rev-vdW-DF2 gives the bond scission of adsorbed RuH$_2$ that gives RuH* and H* on ruthenium (0001) (remark: this method puts whole depositions too far uphill) an energy of reaction with all species adsorbed separately of -0.14 eV.
r²SCAN+rVV10 gives the reaction Mo(CO)6 → Mo(CO)6* (between the inhibitors) at a full inhibitor layer of pyridine (bound by pyridine → C5H4N* + ½ H2; 4.6 per nm²), less one molecule per cell, on clean molybdenum (110) surface (cell footprint 1.54 nm²) (remark: not checked against measurements; other bonds change too) a reaction energy from the separated reactants to the adsorbed products of -2.07 eV.